DFT results

| crystal | space group | system | method | remark | result |
|---|---|---|---|---|---|
| diamond-cubic Ge | Fd-3m | interstitial H next to interstitial O, at the measured lattice, charge +1, C2 symmetry, atom: the defect's O, with 1 H and 2 Ge as neighbours | r2SCAN | - | highest local vibrational mode (LVM) frequency with only this atom allowed to move 912 cm^-1; Einstein wavenumber along the intermediate principal axis (all other atoms fixed) 663 cm^-1; lowest vibrational wavenumber from the single-atom partial Hessian (all other atoms frozen) 111 cm^-1 |
| α-quartz silicon dioxide | - | substitutional aluminum impurity at the silicon site paired with a substitutional carbon impurity at the oxygen site (Al_{Si}–C_{O}), charge +1, C1 symmetry, atom: the defect's C, with 1 O, 1 Si and 1 Al as neighbours | r2SCAN | - | highest local vibrational mode (LVM) frequency with only this atom allowed to move 1156 cm^-1; Einstein wavenumber along the intermediate principal axis (all other atoms fixed) 731 cm^-1; lowest vibrational wavenumber from the single-atom partial Hessian (all other atoms frozen) 506 cm^-1 |
| monoclinic HfO2 | P21/c | interstitial F, charge -1, C1 symmetry, atom: the defect's F, with 3 Hf and 6 O as neighbours | PBEsol at r2SCAN's lattice | - | highest local vibrational mode (LVM) frequency with only this atom allowed to move 467 cm^-1 |
| α-Al2O3 | R-3c | N on O's site next to N on O's site, charge +2, C1 symmetry, atom: one of the defect's two N, with 1 N and 3 Al as neighbours | r2SCAN | - | highest local vibrational mode (LVM) frequency with only this atom allowed to move 973 cm^-1; Einstein wavenumber along the intermediate principal axis (all other atoms fixed) 562 cm^-1; lowest vibrational wavenumber from the single-atom partial Hessian (all other atoms frozen) 485 cm^-1 |
| 4H-silicon carbide | - | substitutional fluorine impurity at the carbon site paired with a substitutional titanium impurity at the silicon site (F_{C}–Ti_{Si}), 4H polytype, charge -1, C1 symmetry, atom: the defect's F, with 1 Si and 1 Ti as neighbours | HSE06 at r2SCAN's lattice | - | highest local vibrational mode (LVM) frequency with only this atom allowed to move 754 cm^-1 |
| disilicon dinitride oxide | Cmc21 | substitutional phosphorus impurity at the silicon site (P_{Si}), charge +1, C1 symmetry, atom: the defect's P, with 1 O and 3 N as neighbours | HSE06 at r2SCAN's lattice | - | highest local vibrational mode (LVM) frequency with only this atom allowed to move 692 cm^-1 |
| cubic indium sesquioxide | - | substitutional carbon impurity at the oxygen site paired with a hydrogen interstitial defect (C_{O}–H_{i}), charge +1, C1 symmetry, atom: the defect's C, with 1 H, 1 O and 2 In as neighbours | r2SCAN | - | highest local vibrational mode (LVM) frequency with only this atom allowed to move 879 cm^-1; Einstein wavenumber along the intermediate principal axis (all other atoms fixed) 674 cm^-1; lowest vibrational wavenumber from the single-atom partial Hessian (all other atoms frozen) 629 cm^-1 |
| monoclinic gallia | - | substitutional aluminum impurity at the gallium site paired with a hydrogen interstitial defect (Al_{Ga}–H_{i}), charge +1, at a 6-fold site of Ga, Cs symmetry, atom: the defect's H, with 1 O as neighbours | r2SCAN | - | highest local vibrational mode (LVM) frequency with only this atom allowed to move 3507 cm^-1; Einstein wavenumber along the intermediate principal axis (all other atoms fixed) 997 cm^-1; lowest vibrational wavenumber from the single-atom partial Hessian (all other atoms frozen) 572 cm^-1 |
| gallium(III) nitride | - | substitutional beryllium impurity at the gallium site paired with a substitutional oxygen impurity at the nitrogen site (Be_{Ga}–O_{N}), charge 0, C3v symmetry, atom: the defect's O, with 3 Ga and 1 Be as neighbours | r2SCAN | - | highest local vibrational mode (LVM) frequency with only this atom allowed to move 506 cm^-1; Einstein wavenumber along the intermediate principal axis (all other atoms fixed) 505 cm^-1; lowest vibrational wavenumber from the single-atom partial Hessian (all other atoms frozen) 328 cm^-1 |
| silicon | - | nitrogen substitutional paired with a tin substitutional (N_{Si}–Sn_{Si}), charge -1, Cs but nearly C3v symmetry, atom: the defect's N, with 3 Si as neighbours | r2SCAN | - | highest local vibrational mode (LVM) frequency with only this atom allowed to move 606 cm^-1; Einstein wavenumber along the intermediate principal axis (all other atoms fixed) 589 cm^-1; lowest vibrational wavenumber from the single-atom partial Hessian (all other atoms frozen) 255 cm^-1 |
| rutile stannic oxide | P42/mnm | substitutional indium impurity at the tin site paired with a hydrogen interstitial defect (In_{Sn}–H_{i}), charge 0, C1 symmetry, atom: the defect's H, with 1 O as neighbours | r2SCAN | - | highest local vibrational mode (LVM) frequency with only this atom allowed to move 3326 cm^-1; Einstein wavenumber along the intermediate principal axis (all other atoms fixed) 1149 cm^-1; lowest vibrational wavenumber from the single-atom partial Hessian (all other atoms frozen) 748 cm^-1 |
| beta-Si3N4 | P63/m | interstitial O next to interstitial O, charge 0, C1 symmetry, atom: the defect's N, with 1 N and 1 Si as neighbours | r2SCAN | further local modes may be missing | highest local vibrational mode (LVM) frequency with only this atom allowed to move 1231 cm^-1; Einstein wavenumber along the intermediate principal axis (all other atoms fixed) 617 cm^-1; lowest vibrational wavenumber from the single-atom partial Hessian (all other atoms frozen) 447 cm^-1 |